Simulation summary

a (11-20)-oriented CuPt-ordered GaP0.5As0.5 surface (R3m) (4.0 Å film) was studied in LDA, where its ionization potential equals 5.0 eV.